First-principles data

- cubic Y2O3 (Ia-3), Al on Y's site next to a vacancy of O, charge -1, spin 1/2, on the Y site with 6 O at a mean 2.28 Å, about C1 symmetry, nucleus: Y with 5 O at 2.18 to 2.34 Å, 4.12 Å from the atom with the most spin: DD-PBE0 on HSE06 geometries (remark: hardly checked against measurements for such a metal; the orbital term is left out, and may be large; the isotropic part lacks core polarization) ⁸⁹Y isotropic hyperfine coupling constant -76.8 MHz, ⁸⁹Y dipolar hyperfine coupling constant T (A∥ = A_iso + 2T) -5.59 MHz
- hafnium zirconate (Pc, No. 7), nearest-neighbor F_O–Y_Hf pair, polar orthorhombic phase, Hf and Zr in alternate (001) planes, charge +1, spin 1/2, on the O site with 2 Hf and 1 Zr at a mean 2.11 Å, about C1 symmetry, nucleus: Y with 1 F at 2.20 Å and 6 O at 2.20 to 2.35 Å, part of the defect, 2.35 Å from the atom with the most spin: DD-PBE0 on HSE06 geometries (remark: a lower, rearranged state exists; the isotropic part lacks core polarization) ⁸⁹Y isotropic hyperfine coupling constant 1.16 MHz, ⁸⁹Y dipolar hyperfine coupling constant T (A∥ = A_iso + 2T) -0.60 MHz
- corundum (aluminium oxide), nearest-neighbor Y_Al–Y_Al pair, charge +1, spin 1/2, about C1 symmetry, nucleus: Y with 9 O at 2.03 to 2.88 Å, part of the defect, 2.51 Å from the atom with the most spin: PBEsol on HSE06 geometries (remark: the isotropic part lacks core polarization) ⁸⁹Y isotropic hyperfine coupling constant 4.46 MHz, ⁸⁹Y dipolar hyperfine coupling constant T (A∥ = A_iso + 2T) -1.40 MHz
- wurtzite aluminium nitride, nearest-neighbor Y_Al–H_i pair, charge 0, spin 1/2, about Cs symmetry, nucleus: Y with 1 H at 2.15 Å and 5 N at 2.16 to 2.90 Å, part of the defect, 2.15 Å from the atom with the most spin: hybrid DFT (HSE06) (remark: this charge is never the stable one; the isotropic part lacks core polarization) ⁸⁹Y isotropic hyperfine coupling constant 5.35 MHz, ⁸⁹Y dipolar hyperfine coupling constant T (A∥ = A_iso + 2T) -6.29 MHz